Computed values

crystal & symmetry & theory & result \\
\hline
Co5NiB2 & C2 & PET-OMat-S (machine-learned potential) & ω$_{max}$(Γ) of the simulation cell 530.4 1/cm \\
Ca$_{4}$PbGeO$_{8}$ & Cmmm & SevenNet-l3i5 (machine-learned potential) & ω$_{max}$(Γ) of the simulation cell 757.1 1/cm \\
Rb2ZrBr3Cl3 & Fmm2 & DFT-PBEsol & ω$_{max}$(Γ) of the simulation cell 312.1 1/cm \\
ordered K$_{1.25}$Na$_{0.75}$O & Imm2 & SevenNet-0+D3(BJ) (machine-learned potential) & ω$_{max}$(Γ) of the simulation cell 383.1 1/cm; excess enthalpy over a mechanical mixture of P42/mnm K$_{2}$O and P42/mnm Na$_{2}$O 16.98 meV/atom \\